Computed values

1. Tl₃AsS₃ [R3m, #160]: r²SCAN+rVV10 rms vibrational amplitude of thallium along a single axis at T = 298 K 0.184 Å, rms vibrational amplitude of arsenic along a single axis at T = 298 K 0.132 Å, rms vibrational amplitude of sulfur along a single axis at T = 298 K 0.162 Å
2. Al2CrS4 [I-4]: r2SCAN rms vibrational amplitude of aluminum along a single axis at T = 298 K 0.103 Å, rms vibrational amplitude of chromium along a single axis at T = 298 K 0.128 Å, rms vibrational amplitude of sulfur along a single axis at T = 298 K 0.110 Å
3. Gd₂W₃O₁₂ (gadolinium tungstate) [Pbcn, #60]: r2SCAN rms vibrational amplitude of gadolinium along a single axis at T = 298 K 0.109 Å, rms vibrational amplitude of tungsten along a single axis at T = 298 K 0.120 Å, rms vibrational amplitude of oxygen along a single axis at T = 298 K 0.188 Å
4. CuMgO₂ [I4₁/amd, #141]: r2SCAN rms vibrational amplitude of copper along a single axis at T = 298 K 0.073 Å, rms vibrational amplitude of oxygen along a single axis at T = 298 K 0.075 Å
5. IOF3 [P212121]: r²SCAN+rVV10 rms vibrational amplitude of iodine along a single axis at T = 298 K 0.112 Å, rms vibrational amplitude of oxygen along a single axis at T = 298 K 0.138 Å, rms vibrational amplitude of fluorine along a single axis at T = 298 K 0.164 Å
6. ZnIn₂Se₂S₂ [C2, #5]: r²SCAN+rVV10 rms vibrational amplitude of zinc along a single axis at T = 298 K 0.120 Å, rms vibrational amplitude of indium along a single axis at T = 298 K 0.114 Å, rms vibrational amplitude of selenium along a single axis at T = 298 K 0.110 Å, rms vibrational amplitude of sulfur along a single axis at T = 298 K 0.112 Å
7. Ag₂BeSiS₄ [I-4, #82]: r2SCAN rms vibrational amplitude of silver along a single axis at T = 298 K 0.153 Å, rms vibrational amplitude of beryllium along a single axis at T = 298 K 0.106 Å, rms vibrational amplitude of silicon along a single axis at T = 298 K 0.088 Å, rms vibrational amplitude of sulfur along a single axis at T = 298 K 0.102 Å
8. CdSeO4 [Pmn21]: r2SCAN rms vibrational amplitude of cadmium along a single axis at T = 298 K 0.112 Å, rms vibrational amplitude of selenium along a single axis at T = 298 K 0.093 Å, rms vibrational amplitude of oxygen along a single axis at T = 298 K 0.123 Å